{"formula": "film of R-3m Sr3P2O8(0001) on P3221 SiO2(10-10)", "xc": "r2SCAN+rVV10", "ideal work of separation (W_sep) [J m⁻²]": 0.62, "dipole-induced potential shift at the interface [eV]": -3.62}
{"formula": "P63/mmc InSe(0001) grown on Pnma BaCu2S2(101)", "xc": "r2SCAN+rVV10 with HSE06 band edges", "hole barrier from InSe into BaCu2S2 [eV]": -0.92, "electron barrier from BaCu2S2 into InSe [eV]": -1.83}
{"formula": "orthorhombic Cr2MnGaN", "sg": "Pmm2", "xc": "r2SCAN+SOC", "anisotropy constant K [MJ/m³]": 0.13, "magnetocrystalline energy [meV per magnetic atom]": 0.017}
{"formula": "monoclinic Lu2Si2O7", "sg": "C2/m", "case": "Mg_Lu, growth conditions most conducive to defect formation", "xc": "r2SCAN with HSE06 band edges", "remark": "further charges may be stable", "formation energy with the Fermi level at midgap [eV]": 0.11}
{"formula": "Ge–Si0.90625Sn0.09375 heterointerface on a (001) Si substrate", "xc": "HSE06+SOC", "remark": "the electron barrier from the first layer into the second missed its lab check", "hole barrier from Ge into Si0.90625Sn0.09375 [eV]": 0.737}
{"formula": "alpha-Zn2V2O7", "sg": "C2/c", "case": "Mn on Zn's site, in the growth that favours it most", "xc": "r2SCAN with HSE06 band edges", "defect formation energy of the 0 charge state for E_F at the valence band edge [eV]": 0.01}
{"formula": "Ca4Bi2O9", "sg": "P-3c1", "case": "holes", "xc": "r2SCAN+SOC", "Seebeck coefficient at 300 K and a carrier concentration of 1e+21 cm⁻³ [μV K⁻¹]": 135}
{"formula": "CrPt2Au", "sg": "P4/mmm", "xc": "r2SCAN", "EFG V_zz (Pt) [×10²¹ V/m²]": -6.71, "η of the EFG at Pt": 0.04}
{"formula": "P42/nmc HfO2(101) grown on R-3 Ba2BiSbO6(0001)", "xc": "r2SCAN+rVV10 with HSE06 band edges", "remark": "this method missed its lab check", "electron barrier from Ba2BiSbO6 into HfO2 [eV]": 0.34}
{"formula": "Sc2CoAuGa4", "sg": "Amm2", "case": "197Au Mössbauer spectrum", "xc": "r2SCAN", "Au Mössbauer ΔE_Q [mm/s]": 1.73, "EFG V_zz (Au) [×10²¹ V/m²]": 15.8, "η of the EFG at Au": 0.45}
{"formula": "monoclinic KHgMnCl5", "sg": "C2/c", "xc": "r2SCAN+U+rVV10", "EFG V_zz (Hg) [×10²¹ V/m²]": -20.5, "η of the EFG at Hg": 0.25}
{"formula": "tetragonal Cs2IrI2Cl4", "sg": "I4/mmm", "xc": "r2SCAN+rVV10", "abs(C_Q) for Ir [MHz]": 356, "highest Ir NQR frequency [MHz]": 178}
{"formula": "YPt4In", "sg": "F-43m", "xc": "r2SCAN", "EFG V_zz (Pt) [×10²¹ V/m²]": -31.0, "η of the EFG at Pt": 0.00}
{"formula": "orthorhombic Sc3RhN", "sg": "Cmcm", "xc": "r2SCAN", "worst-axis resistivity scaling figure of merit ρ_0 × λ [×10⁻¹⁶ Ω m²]": 67.9}
{"formula": "orthorhombic Cr3Ni4Rh4", "sg": "Immm", "xc": "r2SCAN", "average partial charge on chromium by Bader partitioning [e]": 0.87, "average partial charge on nickel by Bader partitioning [e]": -0.06, "average partial charge on rhodium by Bader partitioning [e]": -0.59}
{"formula": "AuGa2 on AlP(001)", "xc": "r2SCAN", "interface energy [J m⁻²]": 0.77}
{"formula": "NdMnSi", "sg": "P4/nmm", "xc": "r2SCAN", "EFG V_zz (Mn) [×10²¹ V/m²]": -0.01, "EFG V_zz (Si) [×10²¹ V/m²]": 0.67, "η of the EFG at Si": 0.00}
{"formula": "orthorhombic Sr2Au2Pb", "sg": "Cmmm", "xc": "r2SCAN", "abs(C_Q) for Au [MHz]": 399, "highest Au NQR frequency [MHz]": 201}
{"formula": "orthorhombic CoNi2", "sg": "Pnma", "xc": "r2SCAN+SOC", "orbital magnetic moment of cobalt with spins along the a axis [μ_B]": 0.079}
{"formula": "film of P-43m Cu3NbSe4(100) on R-3m NaInSe2(10-14)", "xc": "r2SCAN+rVV10", "ideal work of separation (W_sep) [J m⁻²]": 0.52, "dipole-induced potential shift at the interface [eV]": 0.59}
{"formula": "tetragonal FePd5Au2", "sg": "I4/mmm", "xc": "r2SCAN", "EFG V_zz (Au) [×10²¹ V/m²]": 7.94, "η of the EFG at Au": 0.27, "abs(C_Q) for Au [MHz]": 105, "highest Au NQR frequency [MHz]": 53.1}
{"formula": "Ca4Nb2O9", "sg": "P21/c", "case": "F on O's site, site 4e at 0.17 0.17 0.55", "xc": "r2SCAN with HSE06 band edges", "remark": "further charges may be stable", "(+1/0) level's depth below the conduction band minimum [eV]": 0.56}
{"formula": "monoclinic Na3CaPu2S6", "sg": "C2/m", "xc": "HSE06", "computed band gap [eV]": 1.2}
{"formula": "orthorhombic Ba2PtSn3", "sg": "Fmmm", "xc": "r2SCAN", "EFG V_zz (Pt) [×10²¹ V/m²]": 21.9, "η of the EFG at Pt": 0.04}
{"formula": "orthorhombic MnGa3", "sg": "Pnma", "xc": "r2SCAN+SOC", "anisotropy constant K [MJ/m³]": 0.11, "magnetocrystalline energy [meV per magnetic atom]": 0.043}
{"formula": "orthorhombic Y6AlSe4", "sg": "Cmcm", "xc": "r2SCAN+rVV10", "EFG V_zz (Al) [×10²¹ V/m²]": 1.39, "η of the EFG at Al": 0.36, "abs(C_Q) for Al [MHz]": 4.94, "highest Al NQR frequency [MHz]": 1.45}
{"formula": "Rb2Au2Sn", "sg": "C2/c", "xc": "r2SCAN", "abs(C_Q) for Au [MHz]": 399, "highest Au NQR frequency [MHz]": 203}
{"formula": "monoclinic Ca2PtGe3", "sg": "Cm", "xc": "r2SCAN", "EFG V_zz (Pt) [×10²¹ V/m²]": -6.93, "η of the EFG at Pt": 0.87}
{"formula": "orthorhombic NbMnRh2", "sg": "Pmmn", "xc": "r2SCAN+SOC", "orbital moment of Mn for c-axis magnetisation [μ_B]": 0.021, "orbital moment of Rh for c-axis magnetisation [μ_B]": 0.011, "Mn orbital magnetic moment (spin quantization axis along b) [μ_B]": 0.013}
{"formula": "orthorhombic BaMgO2", "sg": "Cmcm", "case": "Nd_Ba, growth conditions most conducive to defect formation", "xc": "r2SCAN with HSE06 band edges", "remark": "further charges may be stable", "formation energy with the Fermi level at midgap [eV]": -0.51}
{"formula": "CoPd2Ag", "sg": "P4/mmm", "xc": "r2SCAN", "average partial charge on cobalt by Bader partitioning [e]": 0.51, "average partial charge on palladium by Bader partitioning [e]": -0.30, "average partial charge on silver by Bader partitioning [e]": 0.08}
{"formula": "orthorhombic K2AgVS4", "sg": "Fddd", "case": "conduction-band electrons", "xc": "HSE06+SOC", "maximum power factor divided by relaxation time at 300 K [×10¹⁰ W/(m K² s)]": 12, "maximum power factor divided by relaxation time at 600 K [×10¹⁰ W/(m K² s)]": 15, "maximum power factor divided by relaxation time at 900 K [×10¹⁰ W/(m K² s)]": 15}